With PBEsol, we obtain for the (110) surface plane of LaY4As5 in #12 (7.8 Å slab) a surface energy of 1.52 J/m².
Calculations on 1T-vanadium disulfide with r²SCAN+D3(BJ) yield a lattice constant a of 3.245 Å and a lattice constant c of 5.704 Å. Experimentally, it has a = 3.22, c = 5.75 Å.
With PBEsol, we obtain for Fe2InGa3Se8 in C2 a volume of 24.1 Å³ per atom.
Calculations on a neutral Hg-on-Zn antisite defect (site 2 of 5) in Hg3Zn5S8 in #6 (periodic cell with 32 atoms) with r2SCAN yield a mean outward shift of the defect site's first shell of neighbours of 0.161 Å and a largest shift of a host atom of 0.201 Å.
With SOGGA, we obtain for Ti4CrGa3 in #139 (remark: doubtful: it includes the strain energy of another functional's geometry) a formation energy of -0.40 eV per atom.
Calculations on Cs2GeBrCl4I in I4mm with PBEsol yield an electron effective mass of 0.43 electron masses.
With r2SCAN, we obtain for GeS2 (germanium disulfide) in #122 a lattice constant a of 5.654 Å and a lattice constant c of 9.036 Å. In experiments on GeS2 (I-42d), a = 5.48, c = 9.14 Å (II).
With r2SCAN, we obtain for Ga2GeTe in #122 a lattice constant a of 5.963 Å, a lattice constant c of 11.94 Å, a density of 5.315 g/cm³, a mean distance to the nearest neighbour of 2.516 Å and a mean distance from Ge to its 4 nearest neighbours of 2.439 Å.
Calculations on substitutional Zr on the Th site (8-fold site) in Th5Pb3 in #193 (1 out of 20) with PBEsol yield a substitution energy of 0.03 eV.
Calculations on the (100) surface plane of Ti5IrGa2 in #139 (11.3 Å slab) with r2SCAN yield a density of states within about 0.2 eV of the Fermi level of 0.998 states/eV per atom.
With r²SCAN+D4, we obtain for a neutral S monovacancy (5-fold site) in LiSbS2 in #148 (periodic cell with 48 atoms) a calculated widest gap near the Fermi level of 0.897 eV and a calculated gap between filled and empty levels of 0.897 eV.
With r2SCAN, we obtain for the (001) surface of Ca2BiF in P4/nmm (8.8 Å film) an electron affinity of 2.24 eV.